La5CoGa2 (Pbam) | r2SCAN | wavelength (dip in reflectance) 610 nm | reflectance (dip in reflectance) 55 %
MgI2·H2O (Pnma) | r2SCAN+rVV10 | mean Bader charge (Mg) 1.71 e | mean Bader charge (O) -1.32 e | mean Bader charge (H) 0.61 e | mean Bader charge (I) -0.81 e
Cd2(C4O4)(OH)2 (Pbca) | r2SCAN+rVV10 | distance to the next valence band 0.00 eV
HfInZr (#107) | r2SCAN | nearest neighbours (Hf–In) 3.05 Å | nearest neighbours (Zr–In) 3.08 Å
Cu2Ga3La (#191) | r2SCAN | states at the Fermi level 0.29 per eV per atom
Ca2Pd2Ge (Fdd2) | r2SCAN | bulk modulus 66 GPa
F2OSn (#29) | r2SCAN+rVV10 shifted to the HSE06 gap | onset of direct absorption at 1 per μm 4.28 eV | computed onset above band gap 0.14 eV | onset of direct absorption at 10 per μm 4.93 eV | direct absorption at 589 nm 0.00 per μm | efficiency of an ideal solar cell 0.5 μm thick by direct absorption 0.0 %
Hf3Sn3Ti2 (#193) | r2SCAN | interband ε2 (0.5 eV) 45 | interband ε2 (0.75 eV) 32 | interband ε2 (1 eV) 21 | interband ε2 (1.25 eV) 22 | interband ε2 (1.5 eV) 21 | interband ε2 (2 eV) 26
At3Ba6BiSe2 (#12) | r2SCAN+rVV10 | mean Bader charge (Ba) 1.27 e | mean Bader charge (Bi) -1.88 e | mean Bader charge (Se) -1.55 e | mean Bader charge (At) -0.89 e
ordered TiGe0.5Si0.5 (#38) | r2SCAN | electrons per atom (filled shells, Ti 3d) 3.1 | band centre from the Fermi level (filled shells, Ti 3d) -2.05 eV | electrons per atom (filled shells, Ge 4s) 1.3 | band centre from the Fermi level (filled shells, Ge 4s) -9.87 eV | electrons per atom (filled shells, Ge 4p) 3.1 | band centre from the Fermi level (filled shells, Ge 4p) -4.11 eV
Tl4ZnCl6 (Cc) | r2SCAN+rVV10 | electrons per atom (filled shells, Tl 6s) 1.9 | band centre from the valence band top (filled shells, Tl 6s) -3.13 eV | electrons per atom (filled shells, Tl 6p) 0.8 | electrons per atom (filled shells, Zn 3d) 10 | band centre from the valence band top (filled shells, Zn 3d) -5.69 eV | electrons per atom (filled shells, Cl 3p) 5.5
B5GdNiO10 (#14) | r2SCAN+U | energy above hull 0.0 meV/atom | density 4.69 g/cm³